Calculated properties

FrRbSb3 (Fmmm), neutral Fr vacancy, 30-atom cell, from the pure elements by PET-MAD-S 1.6 (machine-learned potential) => energy of formation 1.84 eV
monoclinic potassium gold sulfide (KAuS3) (C2/c, No. 15), neutral v(K) defect, relative to the pure elements, supercell of 30 atoms by MS1 (remark: doubtful: it includes the strain energy of another functional's geometry) => energy of formation 3.37 eV
hexagonal lithium beryllium arsenide (LiBeAs) (P6_3mc, No. 186), neutral v(As) defect, relative to the pure elements, supercell of 72 atoms by r²SCAN => energy of formation 4.36 eV
cubic silver vanadium selenide (Ag3VSe4) (P-43m, No. 215), neutral Ag(i) defect, relative to the pure elements, supercell of 32 atoms by r²SCAN+D3(BJ) => energy of formation 0.65 eV
orthorhombic intermetallic Ta3Mo (Pmma, No. 51), neutral v(Ta) defect (site 2 of 3), 32-atom host supercell, Mo-rich regime by SCAN+rVV10 (remark: doubtful: it includes the strain energy of another functional's geometry) => energy of formation 3.59 eV
cubic iridium platinum germanide (IrPtGe) (F-43m, No. 216), neutral Ge(Pt) defect, relative to the pure elements, supercell of 24 atoms by PET-MAD-S 1.6 (machine-learned potential) => energy of formation 2.12 eV
ScAuO3 (Cmmm), neutral Sc vacancy, 30-atom cell, from the pure elements by MACE-MPA-0 (machine-learned potential) => energy of formation 11.39 eV
orthorhombic intermetallic Ir3Co (Pmmm, No. 47), neutral Co(Ir) defect (next to 2 Co and 10 Ir), 32-atom host supercell, Ir-rich regime by PBEsol => energy of formation 0.11 eV
hexagonal LaBr3 (P63/m), neutral O interstitial, 24-atom cell, Br-rich by PBEsol => energy of formation 0.07 eV
Y4AlS3 (Cmmm), neutral Al vacancy, 32-atom cell, from the pure elements by MACE-MPA-0 (machine-learned potential) => energy of formation 0.56 eV
trigonal Zn5MgS3Te3 (P3m1, No. 156), neutral Zn(Te) defect (site 1 of 3), relative to the pure elements, supercell of 36 atoms by PBEsol => energy of formation 3.28 eV
Y2PtAg (P4/mmm), neutral Ag-on-Pt antisite, 32-atom cell, from the pure elements by PBEsol => energy of formation 1.61 eV
rhombohedral ordered InP0.375Sb0.625 (R3m, No. 160), neutral v(In) defect (site 8 of 8), relative to the pure elements, supercell of 48 atoms by r²SCAN (remark: doubtful) => energy of formation 3.08 eV
trigonal Al2GaN2As (P3m1, No. 156), neutral N(As) defect (site 2 of 2), relative to the pure elements, supercell of 48 atoms by PBEsol => energy of formation -1.64 eV
tetragonal intermetallic MgAu6 (P4/mmm, No. 123), neutral v(Au) defect (8-fold site), 28-atom host supercell, Mg-rich regime by vdW-DF-cx (remark: doubtful: it includes the strain energy of another functional's geometry) => energy of formation 1.02 eV
Zr2TiPd2Ni2As4 (P1), neutral As-on-Ni antisite (site 1 of 2), 33-atom cell, from the pure elements by r²SCAN+rVV10 => energy of formation 3.11 eV
trigonal intermetallic Y3Au2Ag3 (P31m, No. 157), neutral v(Y) defect, relative to the pure elements, supercell of 24 atoms by PBEsol => energy of formation 2.94 eV
tetragonal intermetallic InGa2Sn (P4/nmm, No. 129), neutral v(Sn) defect, relative to the pure elements, supercell of 32 atoms by LDA (remark: doubtful: it includes the strain energy of another functional's geometry) => energy of formation 0.35 eV
monoclinic scandium gallium aluminum nitride (Sc3GaAl2N6) (Pm, No. 6), neutral Sc(Al) defect (site 2 of 2), relative to the pure elements, supercell of 24 atoms by AM05 (remark: doubtful: it includes the strain energy of another functional's geometry) => energy of formation -1.54 eV
Ti2V2CrC5 (R3m), neutral Ti-on-V antisite (site 2 of 2), 40-atom cell, from the pure elements by PBEsol (remark: doubtful: the cells may differ in a second way, such as a distortion that only some of them made, so their differences needn't come from the stated change) => energy of formation -0.74 eV
orthorhombic intermetallic V7Al (Cmmm, No. 65), neutral Va(V) defect (next to 2 Al and 6 V), 32-atom host supercell, Al-rich regime by r²SCAN => energy of formation 2.75 eV
tetragonal ordered Hf0.5Zr0.5TaGe (I4mm, No. 107), neutral v(Zr) defect, relative to the pure elements, supercell of 30 atoms by PBEsol => energy of formation 4.55 eV
rhombohedral scandium bismuth telluride (Sc2BiTe) (R3m, No. 160), neutral C(i) defect, relative to the pure elements, supercell of 28 atoms by HSE06 (remark: doubtful: it includes the strain energy of another functional's geometry) => energy of formation 1.44 eV
rhombohedral cadmium tin selenide (Cd5Sn3Se8) (R-3m, No. 166), neutral Sn(Cd) defect (site 2 of 3), relative to the pure elements, supercell of 32 atoms by r²SCAN => energy of formation 0.52 eV
Ca2CrTaO6 (C2/m), neutral Ca vacancy, 40-atom cell, from the pure elements by WC (remark: not the ground state; doubtful: it includes the strain energy of another functional's geometry) => energy of formation 6.23 eV
cubic intermetallic Ti3Cu (Pm-3n, No. 223), neutral C(i) defect, 32-atom host supercell, Ti-rich regime by PBEsol => energy of formation 0.38 eV
Pt13Ni3 (Amm2), neutral Ni vacancy (next to 1 Ni and 11 Pt), 32-atom cell, Ni-rich by PBEsol => energy of formation 1.25 eV
TaV2 (P63/mmc), neutral V vacancy (6-fold site), 36-atom cell, Ta-rich by PBEsol => energy of formation 2.58 eV
trigonal Mo3TiS7Te (P3m1, No. 156), neutral Mo(S) defect (site 6 of 7), relative to the pure elements, supercell of 36 atoms by r²SCAN+rVV10 => energy of formation 5.03 eV
tetragonal radium zirconium oxide (Ra2ZrO4) (I4/mmm, No. 139), neutral v(Ra) defect, relative to the pure elements, supercell of 35 atoms by r²SCAN+D3(BJ) => energy of formation 8.45 eV
rhombohedral intermetallic CoNi2CuAl4 (R-3m, No. 166), neutral v(Cu) defect, relative to the pure elements, supercell of 32 atoms by SevenNet-l3i5 (machine-learned potential) => energy of formation 0.13 eV
Ge7Si5C2 (R3m), neutral Ge vacancy (site 7 of 7), 42-atom cell, from the pure elements by PBEsol => energy of formation 2.00 eV